PBEsol run on rhombohedral Co2Pt3Ni2 (space group R3m, #160) finished: formation energy = 0.03 eV per atom
DD-PBE0 run on rhombohedral SrLa2SnO6 (space group R3, #146) finished: calculated band gap = 5.63 eV
r2SCAN run on orthorhombic Ag2CdSiSe2Te2 (space group Fmm2, #42), +1% biaxial strain in the (001) plane finished: energy relative to the unstrained cell = 0.764 meV/atom, mean in-plane stress, positive in tension = 0.453 GPa
HSE06+D3(BJ) run on monoclinic Hf2PtS2Se4 (space group Cm, #8), -2% uniaxial strain along [001] finished: calculated smallest direct gap = 1.633 eV